With LAK on r²SCAN geometries, we obtain for an O atom (bonded to 3 Ga at 1.82 to 2.03 Å) in amorphous ternary oxide containing gallium and zinc in a mole ratio of 2 to 1 (quenched structure 3, no defects) (remark: such values missed their lab check; a learned potential made the glass; the sign means little, as η is near 1) an oxygen-17 quadrupolar coupling C_Q of 3.47 MHz.
With HSE06 on r²SCAN geometries, we obtain for an O atom (bonded to 2 In and 1 Ga; 3.12 Å from the defect) at an O vacancy (charge 0; the missing O was bonded to 1 In and 2 Ga; nearest metals Ga at 1.5 Å, Ga at 1.7 Å, In at 2.2 Å, Ga at 3.5 Å and Ga at 3.6 Å) in amorphous ternary oxide containing indium and gallium in a mole ratio of 1 to 5 (remark: such values missed their lab check; a learned potential made the glass) an oxygen-17 quadrupolar coupling C_Q of -3.21 MHz.
Calculations on an O atom (bonded to 1 In, 1 Ga and 1 Zn; 3.24 Å from the defect) at an O vacancy with one H 3.2 Å away (charge -1; as H on metal; the missing O was bonded to 2 In, 1 Ga and 1 Zn; the metals nearest to the vacant site are Ga at 1.5 Å, In at 1.9 Å, In at 2.1 Å, Ga at 3.7 Å and In at 3.8 Å) in amorphous mixed oxide of indium, gallium and zinc in the atomic proportions 4:1:1 with LAK on r²SCAN geometries (remark: such values missed their lab check; a learned potential made the glass; it may ionize in a larger cell; metals trap two of the electrons, and in HSE06 such forms are almost never as stable as charge +1; includes a lasting rearrangement of the glass) yield an oxygen-17 quadrupolar coupling C_Q of 5.18 MHz.
Calculations on an O atom (bonded to 1 In and 2 Ga; 2.92 Å from the defect) at an O vacancy with one H 2.1 Å away (charge -1; as H on metal; the missing O was bonded to 2 Ga and 1 Zn; the metals nearest to the vacant site are Ga at 1.4 Å, Ga at 1.4 Å, Zn at 1.9 Å, Ga at 3.8 Å and In at 3.8 Å) in InGaZnO₄ (amorphous, low density, 5.24 g/cm³) with r2SCAN (remark: such values missed their lab check; a learned potential made the glass; metals trap two of the electrons, and in HSE06 such forms are almost never as stable as charge +1) yield an oxygen-17 quadrupolar coupling C_Q of 5.85 MHz and a ηQ of 0.57.